Computed values

Q: What does HISS give for Zr6NiSi5 [C2/m] (close pair) (remark: doubtful: it includes the strain energy of another functional's geometry)?
A: The binding energy E$_b$ of the defect pair (negative for attraction) is 1.506 eV.

Task: estimate the r2SCAN meta-GGA result for CaYRh$_2$ [P4/mmm].
Answer: DOS within ~0.4 eV of E$_F$ 0.412 states/eV per atom

Task: estimate the HSE06 hybrid DFT result for substitutional As on the Al site in double perovskite strontium aluminum tantalate (1 out of 4).
Answer: calculated HOMO-LUMO energy gap ΔE$_{HL}$ 2.757 eV

Q: What does r2SCAN meta-GGA give for ordered Ba$_{0.75}$Ca$_{0.25}$O [Pm$\bar{3}$m]?
A: The harmonic mean of the directional hole effective masses is 0.915 m0, the Voigt–Reuss–Hill shear modulus is 42.18 GPa, the VRH Young's modulus is 108.1 GPa, the elastic tensor component C$_{11}$ is 145.0 GPa, the elastic tensor component C$_{12}$ is 50.74 GPa and the elastic tensor component C$_{44}$ is 39.17 GPa.

Q: What does MACE-MPA-0 (machine-learned potential) give for FeCoPd$_2$AsP [I2$_1$2$_1$2$_1$]?
A: The compression modulus is 176 GPa.

Task: estimate the HSE06 hybrid DFT result for the (110) surface plane of Ba$_2$FeBiO$_6$ [Fm$\bar{3}$m] (slab thickness = 11.7 Å) (remark: not the ground state).
Answer: maximum spin magnetic moment on a single atom 3.279 μB

Task: estimate the DFT (PBEsol) result for substitutional Se on the F site in potassium tetrafluorobromate (KBrF$_4$) [I4/mcm] (1 out of 16).
Answer: net spin magnetization integrated over the cell 1 μB and maximum spin magnetic moment on a single atom 0.463 μB

Task: estimate the DFT (PBEsol) result for ScIn$_2$GaAl$_3$N$_7$ [Cm].
Answer: enthalpy of mixing ΔH$_{mix}$ from the Cm end members ScGa$_3$Al$_3$N$_7$ and ScIn$_3$Al$_3$N$_7$ 2.525 meV atom⁻¹ and harmonic mean of the directional hole effective masses 0.904 m0

Task: estimate the r2SCAN meta-GGA result for Mg3Hf2ZrN6 [C2/m].
Answer: atomic volume 11.2 A^3/atom

Q: What does MS-B86bl give for substitutional Te on the B site in dinickel boride (Ni$_2$B) [I4/mcm] (1 out of 8)?
A: The DOS within ~0.4 eV of E$_F$ is 0.598 states/eV per atom.

Q: What does r2SCAN meta-GGA give for the (110) surface plane of CaLaNiCu [Amm2] (slab thickness = 8.5 Å)?
A: The E$_{vac}$ − E$_F$ is 2.96 eV.

Task: estimate the DFT (PBEsol) result for ordered SnS$_{0.75}$Se$_{0.25}$Te [Cm].
Answer: DOS within ~0.4 eV of E$_F$ 0.395 states/eV per atom